Computed values

## cubic AlVOs₂ (space group No. 225)
r2SCAN results
volume: 13.5 Å³ per atom

## cubic SnPtZr (space group No. 216)
vdW-DF3-opt2 results
volume: 21.6 Å³ per atom

## orthorhombic Pb₂OIF (space group No. 67)
vdW-DF3-opt2 results
volume: 23.7 Å³ per atom

## monoclinic Al₂TeSe₂ (space group No. 9)
r2SCAN+rVV10 results
volume: 26.9 Å³ per atom

## tetragonal In₂CsTe₄ (space group No. 97)
r2SCAN+rVV10 results
volume: 42.0 Å³ per atom

## tetragonal DyLaO₂Cl₂ (space group No. 129)
r2SCAN+rVV10 results
volume: 17.9 Å³ per atom

## hexagonal Ta₂Ti₄Ge₃C₄ (space group No. 187)
r2SCAN results
volume: 13.1 Å³ per atom

## hexagonal Tb₃H₅Se₂ (space group No. 194)
r2SCAN results
volume: 13.9 Å³ per atom